First-principles data

Formula & Case & Functional & Remark & Result \\
\hline
the (11-21)[1-100] symmetric tilt grain boundary in hcp Ti & pulled along its normal at 0 K with the lateral lattice held, 36-site bicrystal 5.1 Å across at its narrowest with boundaries 13 Å apart, 520 eV cutoff, strain counted from the clean bicrystal's length, tension positive & GGA-PBEsol & a lower structure of the boundary may exist; the cell's two boundaries interact & normal stress at 0% strain 0.0 GPa; normal stress at 3% strain 4.6 GPa; normal stress at 6% strain 8.3 GPa; normal stress at 9% strain 11.2 GPa; normal stress at 12% strain 13.4 GPa; normal stress at 15% strain 15.2 GPa \\
a perfect crystal of CsCl-type NiAl & pulled normal to (112) at 0 K with the lateral lattice held and no shear, in its smallest cell, which allows no slip, tension positive & GGA-PBEsol & - & normal stress at 30% strain 27.8 GPa; normal stress at 33% strain 27.5 GPa; normal stress at 36% strain 27.2 GPa \\
A2 (bcc) Mo as an ideal crystal & uniaxial extension normal to (110), 0 K, transverse dimensions held constant, no shearing, minimal periodic cell forbids slip, + = tension & RPBE & - & normal stress at 0% strain -0.2 GPa; normal stress at 3% strain 10.5 GPa; normal stress at 6% strain 19.0 GPa; normal stress at 9% strain 25.8 GPa; normal stress at 12% strain 30.9 GPa; normal stress at 15% strain 34.6 GPa \\
Σ5 (310)[001] symmetric tilt boundary in fcc Cu containing interstitial B & 0 K tensile test normal to the GB at fixed cross section, one B solute per 0.20 nm² of GB, bicrystal model with 40 sites, 3.6 Å smallest width and 12 Å GB spacing, elongation relative to the clean bicrystal, tension positive & r²SCAN & - & normal stress at 18% strain 18.8 GPa; normal stress at 18.75% strain 18.9 GPa \\
Σ3 [1-10] symmetric tilt boundary on (112) planes in IrAl with the CsCl structure & 0 K tensile test along the boundary normal without Poisson contraction, 40-site bicrystal, smallest width 4.2 Å, boundary separation 12 Å, cutoff energy 450 eV, strain referenced to the pristine bicrystal length, tensile positive & RPBE & not fully relaxed & normal stress at 14.25% strain 17.9 GPa; normal stress at 15% strain 16.2 GPa \\
Tl substituting for Au at the Σ9 (221)[1-10] symmetric tilt grain boundary in fcc Au & 0 K tensile test normal to the GB at fixed cross section, one Tl solute per 0.51 nm² of GB, bicrystal model with 76 sites, 5.8 Å smallest width and 13 Å GB spacing, elongation relative to the clean bicrystal, tension positive & r²SCAN & a rearranged structure's, as it has already given way in part & normal stress at 9% strain 5.3 GPa; normal stress at 12% strain 6.5 GPa; normal stress at 13.5% strain 6.8 GPa; normal stress at 14.25% strain 7.0 GPa; normal stress at 15% strain 6.5 GPa \\
perfect crystal of L12 Al3Sc & uniaxial extension normal to (210), 0 K, transverse dimensions held constant, no shearing, minimal periodic cell forbids slip, + = tension & r²SCAN & - & normal stress at 32.25% strain 17.1 GPa; normal stress at 33% strain 17.1 GPa; normal stress at 36% strain 16.9 GPa; normal stress at 39% strain 16.3 GPa \\